{"formula": "SrAgPO4", "sg": "I-4", "xc": "r2SCAN+D3(BJ)", "m_e* [mₑ]": 0.56}
{"formula": "tetragonal CuYOSe", "sg": "#129", "xc": "DFT-r2SCAN", "m_e* [mₑ]": 0.27}
{"formula": "SrInCuS3", "sg": "Cmcm", "xc": "DFT-PBEsol", "m_e* [mₑ]": 0.19}
{"formula": "trigonal Ca2SrP2", "sg": "#164", "xc": "DFT-r2SCAN", "m_e* [mₑ]": 0.74}